Calculated properties

Crystal	Space group	Method	Result
C11H11BrO2S	#2	r2SCAN+rVV10	average partial charge on carbon by Bader partitioning -0.07 e; average partial charge on hydrogen by Bader partitioning 0.09 e; average partial charge on oxygen by Bader partitioning -1.38 e; average partial charge on sulfur by Bader partitioning 2.65 e; average partial charge on bromine by Bader partitioning -0.10 e
LuYO3	#5	r2SCAN	C44 78.6 GPa; C55 58.9 GPa; C66 78.6 GPa; C15 0.3 GPa; C25 0.0 GPa; C35 0.2 GPa
Ti3RuRh2	P4/mmm	r2SCAN	unscreened free-carrier plasma energy ħω_p 4.70 eV; smallest principal Drude plasma energy ħω_p 3.44 eV; lowest plasmon frequency 10.89 eV; solar absorptivity of the opaque material 44 %; visible transmittance T_vis at a film thickness of 10 nm 22 %; width of the hyperbolic frequency range 0.00 eV
K2Rh2USe6	#12	r2SCAN+rVV10	magnetic moment 0.0 μB per atom